Computed values

Crystal  Case  Method  Remark  Energy of the initial state relative to the neutral passivated site alone and H2O in the gas [eV]
Si dangling bond (three O back bonds) near the interface of SiO2 with the polar faces of 4H-SiC  4.6 Å into the amorphous SiO2 from interface 1, the Si face, (0001), of 4H-SiC against SiO2, total charge 0, reaction: Si-Cl + H2O → Si-OH + HCl  r2SCAN  one path at one site in one model; an end point may not be fully relaxed; not checked against measurements  -0.24